Computed values

DFT-HSE06 gives PbCdSTe (R3m, no. 160) (biaxial ε_∥ = +1.5%, (0001) plane) a strain normal to the (0001) plane of -1.535 %.
DFT-PBEsol predicts that bcc Pb (remark: doubtful: the cell is unstable against strain in DFT) has an elastic constant C11 of 31.61 GPa, an elastic constant C12 of 54.15 GPa and an elastic constant C44 of 20.66 GPa.
mBJ predicts that BaZrHf2O7 (C2) (remark: doubtful) has a mean electron mass of 1.94 m_e.
r2SCAN+D3(BJ) gives C18H16N2O4 (P-1, no. 2) (remark: doubtful) a mean electron mass of 2.98 m_e.
rVV10 predicts that C5H4N2O3Se2 (P-1, no. 2) has a lowest optical phonon at the zone centre (negative if imaginary) of 52.73 cm⁻¹.
PET-MAD-S 1.6 (machine-learned potential) gives the calcium antimonide CaSb4 (P21/c, no. 14) a volume of 36 Å³/atom.
HSE06+D3(BJ) gives the titanium niobium sulfide TiNb3S8 (P-3m1, no. 164) ((0001) biaxial strain, ε_∥ = -3%, ε_⊥ = 0) a density of states within about 0.4 eV of the Fermi level of 0.291 states/eV per atom.
RPA@r2SCAN gives AlAsS2 (P2/c, no. 13) (remark: doubtful: it includes the strain energy of another functional's geometry) an energy of formation of -0.7 eV/atom.
DFT-r2SCAN gives PtNi3Ge2Si2 (Pm, no. 6) a mean distance from the Pt site to its 10 nearest neighbours of 2.611 Å.
DFT-r2SCAN predicts that the tin bismuth hafnium oxide SnBi2HfO6 (R3, no. 146) has an elastic constant C44 of 9.17 GPa.
DFT-PBEsol gives Bi2TeO6 (Cmce, no. 64) (+1% [010] uniaxial strain) a calculated smallest direct gap of 1.375 eV.
DFT-r2SCAN predicts that CrFe2Cu intermetallic (I4/mmm, no. 139) (remark: doubtful) has a calculated band gap of 0.0 eV.
LC-ωPBE gives thortveitite-type Mg2P2O7 a calculated band gap of 13.4 eV.
HSE12 predicts that Na4Cu2I5Cl (C2/m) has a calculated band gap of 3.4 eV.
PET-OMat-S (machine-learned potential) predicts that Cr3Co4Sn2 intermetallic (P-3m1, no. 164) (remark: not the ground state) has a lowest optical phonon at the zone centre (negative if imaginary) of 87.48 cm⁻¹.
DFT-PBEsol gives Mn3Si2Te6 (P-31c, no. 163) (3 GPa) (remark: not the ground state) a calculated band gap of 0.0 eV.
rVV10 gives C6H5IN2 (P-1, no. 2) a bulk modulus of 9 GPa.
DFT-PBEsol predicts that Cs2MoBr5I (I4mm, no. 107) (biaxial ε_∥ = -1.5%, (001) plane) has a net moment of 0.2 μB/atom.
PET-MAD-S 1.6+D3(BJ) (machine-learned potential) predicts that C2H8IN (C2/m, no. 12) has a volume of 11 Å³/atom.
PET-OMat-S (machine-learned potential) gives Al2CrTeO8 (Cmmm, no. 65) a shear modulus (Hill average) of 112.4 GPa, a Young's modulus (Hill average) of 283.6 GPa, a Poisson's ratio (Hill average) of 0.262, a longitudinal speed of sound in a polycrystal of 8.341 km/s, a transverse speed of sound in a polycrystal of 4.739 km/s and an elastic Debye temperature of 728.1 K.
DFT-HSE06 predicts that Au2C2N2SeS (Pm, no. 6) (remark: doubtful: it includes the strain energy of another functional's geometry) has an energy of formation of 0.4 eV/atom.
GW (G0W0 from HSE06) predicts that ZrAs2O6F2 (P-3m1, no. 164) (-2.4% [0001] uniaxial strain) has a calculated band gap of 7.4 eV.
DFT-PBEsol gives Sc3BiN (Pm-3m) a Poisson's ratio (Hill average) of 0.290, a longitudinal speed of sound in a polycrystal of 5.153 km/s, a transverse speed of sound in a polycrystal of 2.801 km/s and an elastic Debye temperature of 357.6 K.
DFT-PBEsol predicts that the potassium magnesium bismuth chloride KMgBiCl6 (P312, no. 149) (3 GPa) has a median energy of the optical transitions of 7.923 eV.
DFT-r2SCAN gives SrSn3Ti4O12 (Amm2) (at 12 GPa) a lattice constant a of 7.661 Å, a lattice constant b of 7.626 Å, a lattice constant c of 7.939 Å, a density of 5.923 g/cm³, a mean distance to the nearest neighbour of 1.960 Å and a shortest distance from Sn to its first shell of neighbours of 2.261 Å.
DFT-HSE06 gives InVO4-V (biaxial ε_∥ = +2%, (100) plane) a calculated smallest direct gap of 2.890 eV.
HSE06+D3 gives C3Br5AuClN (P21/m, no. 11) (remark: doubtful: the cell's symmetry or starting geometry may have kept it from a lower structure) a calculated smallest direct gap of 3.851 eV.
DFT-PBEsol gives the strontium yttrium ruthenium oxide Sr2YRuO6 (C2/m, no. 12) a reflectance at 589 nm of 26.19 %, a refractive index at 589 nm of 2.929, an extinction coefficient at 589 nm of 0.660, a refractive index at 193 nm of 2.520 and an extinction coefficient at 193 nm of 0.961.
DFT-r2SCAN gives NaHS (P21/m, no. 11) a volume of 17 Å³/atom.
HISS predicts that PbFe4As10O22 (P-1) (+0.5% biaxial strain in the (001) plane) (remark: not the ground state) has a calculated band gap of 3.2 eV.
MACE-MPA-0 (machine-learned potential) gives the chromium tantalum vanadium boride CrTa4VB6 (P2/m, no. 10) an energy of formation of -0.5 eV/atom.
SevenNet-l3i5 (machine-learned potential) predicts that the calcium nickel silicide CaNi3Si2 (P6/mmm, no. 191) has a bulk modulus of 127 GPa.